DFT results

binary-encounter-Bethe (BEB) theory on Hartree-Fock orbitals with an ωB97M-V threshold gives gaseous HfCl3(NH3) (name: amminetrichlorohafnium) (remark: not checked against measurements; Hartree-Fock's electronic state may differ from DFT's) a total electron-impact ionization cross section at 50 eV of 15.8 Å², a total electron-impact ionization cross section at 70 eV of 16.5 Å², a total electron-impact ionization cross section at 100 eV of 15.9 Å², a total electron-impact ionization cross section at 200 eV of 12.4 Å², a total electron-impact ionization cross section at 500 eV of 7.15 Å² and a total electron-impact ionization cross section at 1000 eV of 4.31 Å².
RPBE//r2SCAN+rVV10 gives a neutral S atom on Si's site in Cl-covered Si(001)-2×1 (2.36 nm² cell) (remark: r2SCAN+rVV10 missed its lab check; the dopant has lost some of that site's bonds) a segregation energy from the ninth atomic layer to the second atomic layer (negative if favourable) of -0.18 eV.
r2SCAN+rVV10 gives monoclinic (P21/c) Hf0.5Zr0.5O2 with Zn on 9.38% of the cation sites and compensating vacancies on 4.69% of the O sites (stress-free, one quasi-random Zr15Hf14Zn3O61 cell) a mean static permittivity (at fixed strain) of 18.3, a lowest principal static permittivity (at fixed strain) of 15.9, a middle principal static permittivity (at fixed strain) of 19.1 and a highest principal static permittivity (at fixed strain) of 19.8.
harmonic transition-state theory on rev-vdW-DF2 predicts that the reaction Ti(N(CH3)2)2Cl* → Ti(N(CH3)2)Cl* + N(CH3)2* on Si-terminated C49-TiSi2(021) (axes a < c < b) (remark: this method missed its lab check on barriers) has a log10 of the forward rate constant in s⁻¹ (200 °C) of 12.1, a log10 of the forward rate constant in s⁻¹ (300 °C) of 12.2, a log10 of the forward rate constant in s⁻¹ (400 °C) of 12.4 and a log10 of the backward rate constant in s⁻¹ (300 °C, per site at unit coverages) of 7.3.
r2SCAN+rVV10//rev-vdW-DF2 predicts that SiHF3* → SiHF2* + F* on W(110) (remark: not checked against measurements) has a reaction energy (each species adsorbed separately) of -1.49 eV.
r2SCAN gives an O atom (bonded to 2 In and 1 Ga; to 1 In and 1 Ga without the defect; 3.52 Å from the defect) at an O vacancy (charge +2; the missing O was bonded to 2 In, 1 Ga and 1 Zn; nearest metals In at 2.3 Å, Zn at 2.4 Å, In at 2.4 Å, Ga at 2.7 Å and Zn at 3.2 Å) in non-crystalline InGaZnO4 formed by cooling at 3 kelvin per picosecond (remark: such values missed their lab check; a learned potential made the glass) a quadrupole coupling C_Q of ¹⁷O of 5.76 MHz and a field-gradient asymmetry η of 0.56.
r2SCAN+rVV10 gives a free-standing (111) film of 5 cation layers cut from monoclinic (P21/c) HfO2 (at -3% biaxial strain, bare) (remark: the same calculation in HSE06 missed its lab check; the k-mesh can miss a band edge) an ionisation energy (from the bulk band edge, mean of both faces) of 7.63 eV.
ωB97X-D3(BJ) predicts that the reactant complex of the gas-phase abstraction AlH(CH3)2 + OH → Al(CH3)2 + H2O (doublet) has a Al-H distance (bond that the reaction breaks) of 1.60 Å, a Al-H Mayer bond order (bond that the reaction breaks) of 0.94, a O-H distance (bond that the reaction forms) of 2.84 Å and a O-H Mayer bond order (bond that the reaction forms) of 0.00.
ωB97X-D3(BJ) predicts that gaseous SiCl2(SH) (name: dichloro(sulfanyl)silicon) has a Si-Cl distance (center to ligand) of 2.044 Å, a Si-S distance of 2.118 Å, a Cl-Si-Cl angle of 109 degrees, a smallest Cl-Si-S angle of 105 degrees and a largest Cl-Si-S angle of 112 degrees.
scalar-relativistic LDA predicts that a single gas-phase pair of neutral Ni and Se atoms (lowest electronic state found, relative to the separate atoms) (remark: not checked against measurements) has an interaction energy (0.6 Å apart) of 829.2 eV, an interaction energy (0.7 Å apart) of 478.4 eV, an interaction energy (0.8 Å apart) of 280.5 eV, an interaction energy (0.9 Å apart) of 161.4 eV, an interaction energy (1 Å apart) of 94.04 eV and an interaction energy (1.1 Å apart) of 55.48 eV.
r2SCAN ΔSCF on r2SCAN+rVV10 geometries predicts that a surface O atom (bonded to 4 La; 1.0 Å below the adsorbate-free surface's top heavy atom) beside the adsorbed product of the step Hf(NMe2)4 → Hf(NMe2)3* + NMe2* on clean hexagonal La2O3(0001) (coverage 0.83 per nm²) (remark: its lab check passed, but had no case like this; the product may have lower forms; a little less sure, as it converged slowly) has a core-level O 1s binding energy (from the vacuum level of the adsorbate-free surface, calibrated to one measured line) of 532.98 eV.
HSE06 on r2SCAN geometries predicts that the I2 stacking fault on (0001) in ZnS (P63mc) (repeated every 50 Å) has a theoretical band gap without the fault of 3.443 eV.
r2SCAN+rVV10 predicts that MoF6 adsorbed on W native oxide, modeled as a-WO3 with 4.1 OH/nm² (1.46 nm² cell) (remark: not checked against measurements; one patch of a glass that a learned potential made) has a molecular adsorption energy (negative if bound) of -0.53 eV.
ωB97X-D3(BJ) predicts that the saddle point for the gas-phase MoOCl4 + H2 → MoH(OH)Cl4 addition (singlet path) has a magnitude of the imaginary frequency of 1830 cm-1, a Mo-H distance (additional bond between the two reactants) of 1.83 Å, a Mo-H Mayer bond order (additional bond between the two reactants) of 0.27 and a total Hirshfeld charge on the first reactant's atoms of -0.14 e.
r2SCAN gives an O atom (bonded to 2 In, 1 Ga and 1 Zn; 2.94 Å from the defect) at an O vacancy (charge 0; the missing O was bonded to 1 In, 1 Ga and 1 Zn; nearest metals Ga at 1.4 Å, In at 1.8 Å, Zn at 2.0 Å, In at 3.6 Å and In at 3.8 Å) in a-InGaZnO (In:Ga:Zn = 2:1:1) (remark: such values missed their lab check; a learned potential made the glass) a quadrupole coupling C_Q of ¹⁷O of 0.94 MHz and a field-gradient asymmetry η of 0.83.
r2SCAN ΔSCF predicts that an In atom (with a share of the trapped electrons; neighbours O at 2.08, 2.13, 2.23 and 2.52 Å; nearest metal Ga at 2.69 Å; 1.69 Å from the defect) at an O vacancy (charge 0; the missing O was bonded to 1 In, 1 Ga and 1 Zn; nearest metals Ga at 1.5 Å, In at 1.7 Å, Zn at 2.3 Å, In at 3.2 Å and Zn at 3.4 Å) in a-InGaZnO (In:Ga:Zn = 4:2:3) (remark: not checked against measurements; a learned potential made the glass) has a core-level In 3d binding-energy shift (relative to its element's mean in the defect-free film) of -0.02 eV.